1. alpha-Al2O3, complex formed by fluorine incorporated on the oxygen sublattice and fluorine incorporated on the oxygen sublattice, charge -1, spin 1/2, about C1 symmetry, nucleus: O with 3 Al at 1.82 to 1.89 Å, 2.45 Å from the atom with the most spin: hybrid DFT (HSE06) (remark: this charge is never the stable one) l = 1 component of the spin population in the atom's PAW sphere 0.028 electrons
2. TiC (Fm-3m), He trapped at a vacancy of Ti, He next to 5 Ti and 14 C, host C displaced off the lattice sites: RPBE on rescaled r²SCAN geometries (remark: not checked against measurements; the lone vacancy reconstructs, with host C displaced off the lattice sites) E_b of interstitial He to the vacancy (no ZPE, E_b > 0 for attraction) 2.83 eV, zero-point-corrected vacancy binding energy E_bind of interstitial He (ZPE from r2SCAN, positive when binding is favorable) 2.85 eV
3. hexagonal La2O3, complex formed by silicon incorporated on the lanthanum sublattice and zirconium incorporated on the lanthanum sublattice, charge +2, C1 but nearly Cs symmetry, local vibrational mode: the 3rd highest of 4 found about its light atoms, mainly a stretch of O-Si: HSE06 at r²SCAN's lattice (remark: its lab check passed, but had no case like this) harmonic wavenumber 831 cm⁻¹
4. NNb (P-6m2), vacancy-assisted platinum migration, substitutional on the N site, paired with V_N: DFT (r2SCAN) (remark: not checked against measurements; activation energies built on it missed their lab check) in-plane migration barrier, (001) plane 3.77 eV, upper-bound activation energy for migration in three dimensions 4.25 eV, E_saddle,max (solute hops) − E_min (solute–vacancy pair) 1.11 eV
5. clean p(2×2)-reconstructed Si0.5Ge0.5(100) surface with asymmetric dimers, Si atom (bonded to 3 Cl and Si, and to Ge of the surface) of intact adsorbed Si2Cl6, surface concentration Γ = 0.82 nm⁻²: r²SCAN on r²SCAN+rVV10 geometries (remark: one random arrangement of the alloy; at best metastable, as a reacted form is lower) ground-state q_Bader(Si) 2.06 e, Si Bader charge (core-hole state, incl. hole charge) 1.08 e, number of electrons gained by the adsorbate on core-hole formation from Bader analysis, which overestimates the charge transfer 0.65
6. β-Ga2O3, complex formed by beryllium incorporated on the gallium sublattice and zirconium incorporated on the gallium sublattice, global-minimum configuration found for each charge state: DD-r²SCAN (remark: not checked against measurements) Ω_rel at q = 0 -0.3 Å³, formation energy sensitivity to equibiaxial tensile strain in the (001) plane for the defect with charge 0, ∂E_form/∂ε -17 meV/%, dE_f/dε (uniaxial stress ∥ [100], tensile ε > 0, q = 0) -8 meV/%
7. amorphous oxide with a metal composition of In:Ga:Zn = 5:1:6, O atom (bonded to 3 In; 2.35 Å from the defect) at interstitial H (charge -1; as a hydroxyl; nearest metals Zn at 2.4 Å, Zn at 2.4 Å, In at 2.6 Å, In at 2.7 Å and Ga at 3.1 Å): LAK on r²SCAN geometries (remark: such values missed their lab check; a learned potential made the glass; it may ionize in a larger cell; metals trap two of the electrons, and in HSE06 such forms are almost never as stable as charge +1) ¹⁷O quadrupolar coupling constant C_Q 4.12 MHz
8. second intermediate in the aqueous cleavage of the Si-N bond of SiF2-NH in the ring SiF2NH(SiH2NH)3 (a cluster model of silicon nitride) by HF, 3 further explicit waters, etchant at 1 mol/L, associative path; at this point: adduct: B3LYP-D4/C-PCM silicon–nitrogen separation along the bond to the leaving group 1.850 Å